crystal & space group & system & measured & theory & remark & result \\
\hline
rocksalt HfN(111) surface & - & outermost layer N, subsurface Hf & HfN (Fm-3m): work function 3.7 eV & r2SCAN & - & E_vac − EF 6.13 eV \\
GaRhF6 & R-3 & (10-14) surface, ending in 2 F over GaRhF2, from the bulk band edges & - & r2SCAN & - & IP 8.69 eV \\
BN & - & S diffusing interstitially, zinc-blende, q=0 & - & r2SCAN & this method missed its lab check & activation energy for 3D migration 4.78 eV \\
monoclinic Bi2Te2O5(TeO3)2 & - & Bi vacancy, atomic position 4e: 0.14, 0.12, 0.08 & - & r²SCAN with HSE06 band edges & - & ZPL of the conduction-band-to-defect transition (initial charge state -1) 2.25 eV; relaxation energy for electron capture in charge state -1 1.98 eV; mean energy of the phonons coupled to electron capture by a center of charge -1 33 meV; classical barrier height Eb for radiationless electron capture at defect charge -1 0.01 eV \\
CHKN2(011) surface & P2_12_12_1, #19 & outermost layer H, subsurface H and N, from the bulk band edges & - & r²SCAN+rVV10 & - & electron affinity (EA) 0.70 eV \\
Sc4GeTe3 & Cmmm & - & - & r2SCAN & - & nearest-neighbour Sc–Ge distance 2.69 Å; nearest-neighbour Sc–Te distance 2.91 Å \\
CrVO4-type InPO4 & Cmcm & (111) surface, ending in half a plane of In over O, from the bulk band edges & - & r2SCAN & - & IP 8.39 eV \\
HfSiS(001) surface & P4/nmm, #129 & outermost layer S, subsurface Hf & - & r2SCAN & - & E_vac − EF 4.69 eV \\
BaTb2S4 & Pnma, #62 & Dy on the Tb site, 4c site (0.08, 0.25, 0.9), most favorable growth conditions for this defect & - & r²SCAN+rVV10 with HSE06 band edges & - & formation energy with the Fermi level at midgap 0.01 eV \\
In3SeBr7 & P3m1, #156 & - & - & HSE06 & - & theoretical monolayer energy gap 3.44 eV \\
ordered Mg0.25Hg0.25Zn0.5Se & I-42m, #121 & N on the Se site & - & r²SCAN+rVV10 with HSE06 band edges & further charges may be stable & (0/1-) acceptor level above the valence band 0.12 eV; (0/1-) acceptor level below the conduction band 1.85 eV \\
Pu3Br7F & Cm, #8 & - & - & r²SCAN+rVV10 & - & nearest-neighbour Pu–F distance 2.43 Å; nearest-neighbour Pu–Br distance 2.88 Å \\